DFT results

compound  space group  method  remark  energy of mixing from Mg3HfTi2N6 and Mg3HfMn2N6 in the C2/m structure [meV/atom]
Hf1 Mg3 Mn1 N6 Ti1  C2  HSE06 hybrid DFT  doubtful: it includes the strain energy of another functional's geometry  7.380